With HSE06 + transition-state theory with a kT/h prefactor, we obtain for a near-interface C dangling bond with three Si back-bonds at SiO2 on both polar faces of 4H-SiC, in model 3 (0.8 Å into the 4H-SiC from interface 2, the C face, (000-1), of 4H-SiC against SiO2, total charge 0, reaction: C-H → bare C + H on a nearby anion) (remark: one path at one site in one model; this method missed its lab check) a log10 of the zero-point-corrected forward rate per second (at 125 °C) of -24.9 and a log10 of the zero-point-corrected forward rate per second (at 400 °C) of -9.2.